compound	space group	theory	bulk elastic modulus [GPa]
cobalt monogermanide	P6/mmm	PET-OMat-S (machine-learned potential)	158